According to r²SCAN+D3(BJ), ordered BiSeI0.5Cl0.5 (space group P3m1) has a calculated electronic band gap of 1.07 eV.